Computed values

DD-r2SCAN run on ordered Hf₀.₅Zr₀.₅O₂ (Pc), carbon substitutional on oxygen (C_O), an ordered alloy, in its lowest form at each charge (remark: not checked against measurements) finished: minimum eigenvalue of the elastic dipole tensor P(q = -2), electron chemical potential at the VBM (positive for a defect that expands the host) = 5.0 eV, middle eigenvalue of the elastic dipole tensor, charge state -2, EF at the valence band maximum (positive for lattice expansion) = 15.3 eV, P_max(q = -2, EF = E_VBM), largest eigenvalue of the elastic dipole tensor (positive = expansion) = 16.6 eV